{"compound": "Sc₂InS", "space_group": "R-3m", "system": "+3% strain along [1-100], no Poisson relaxation", "method": "HSE", "theoretical electronic band gap [eV]": 0.00}
{"compound": "Pt₂AgNiSi₄", "space_group": "Pm", "method": "MACE-MPA-0 (machine-learned potential)", "formation energy from the elements [eV/atom]": -0.34}
{"compound": "FeTe", "space_group": "Cmcm", "method": "GGA-PBEsol", "formation energy from the elements [eV/atom]": 0.03}
{"compound": "Mg₂CuFeO₃Se", "space_group": "P4/nmm", "method": "HSE", "largest on-site spin moment [Bohr magnetons]": 4.192}
{"compound": "Sr₄Hg₃Ga", "space_group": "Pmm2", "method": "GGA-PBEsol", "Debye temperature from elastic constants [K]": 125.1}
{"compound": "NbRh₂Zn", "space_group": "Fm-3m", "method": "MACE-MPA-0 (machine-learned potential)", "cell volume per atom [Å³/atom]": 14.9}
{"compound": "HgMgTe₂", "space_group": "P3m1", "method": "GGA-PBEsol", "remark": "doubtful: the gap is so narrow that the bands may be inverted", "me* [m_0]": 0.04}
{"compound": "Ba₄Pt", "space_group": "Pm-3m", "system": "(001) in-plane biaxial strain of +0.75%", "method": "HSE", "DOS within ~0.2 eV of EF [states/eV per atom]": 0.752, "E_strained − E_unstrained [meV/atom]": 0.512, "mean biaxial stress (tension positive) [GPa]": 0.240}